Simulation summary

HSE06-D3//r2SCAN+rVV10 gives ZnEt2 adsorbed on a free monolayer of MoS2 (molecular adsorption, coverage 0.72 nm⁻²) (remark: not checked against measurements) an E_ads (negative for stable adsorption) of -0.74 eV.
RPBE//rev-vdW-DF2 gives CO on Co/Si-terminated CoSi(100) with 8.5 preadsorbed SiCl per nm² (1.17 nm² surface supercell) (remark: the same calculation in rev-vdW-DF2 missed its lab check on clean surfaces; the layer rearranges into a higher form than its reference, and a lower one may exist; the search may have missed a lower arrangement of the layer) an adsorption energy (negative values indicate binding) of -0.56 eV and an adsorption energy penalty vs. the clean surface (positive = weaker binding) of 1.16 eV.
rev-vdW-DF2 predicts that the SiCl3N(CH3)2 adsorbate on the Co/Si-terminated CoSi2(110) facet (remark: this method missed its lab check) has an adsorption energy (negative values indicate binding) of -0.71 eV and a formation energy relative to CH4(g), NH3(g), SiH4(g), HCl(g) and H2(g) of -1.80 eV.
rev-vdW-DF2 predicts that SiI2 adsorbed on Mo(111) (remark: this method missed its lab check) has an adsorption energy (negative values indicate binding) of -4.08 eV and an E_form (ref. HI(g), SiH4(g), H2(g)) of -4.17 eV.
RPA@PBEsol//r2SCAN+rVV10 predicts that adsorbed SiH2Cl2 on clean TiN(100) (molecular adsorption, coverage 0.86 nm⁻²) (remark: not checked against measurements; at best metastable, as a reacted form is lower in r2SCAN+rVV10) has an E_ads (negative for stable adsorption) of -1.39 eV.
r2SCAN+rVV10//rev-vdW-DF2 predicts that SiI4 adsorbed on Si-terminated TiSi(210) (axes b < c < a) (remark: the same calculation in rev-vdW-DF2 missed its lab check; an adsorbate has partly split; some starts fell apart, so it may be short-lived) has an adsorption energy (negative values indicate binding) of -2.64 eV and an E_form (ref. HI(g), SiH4(g), H2(g)) of -5.39 eV.
rev-vdW-DF2//r2SCAN+rVV10 gives Si(OEt)4 adsorbed on fluorinated monoclinic ZrO2(-111), with 18.0 F per nm² (molecular adsorption, coverage 0.75 nm⁻²) (remark: not checked against measurements; the surface is metastable, as it has a lower form; a bond of the surface opens) an E_ads (negative for stable adsorption) of -1.77 eV.
r2SCAN+rVV10//rev-vdW-DF2 predicts that CH3NHCHCH2 adsorbed on the Ni(111) surface (remark: the same calculation in rev-vdW-DF2 missed its lab check) has an adsorption energy (negative values indicate binding) of -1.71 eV and an E_form (ref. CH4(g), NH3(g), H2(g)) of 2.34 eV.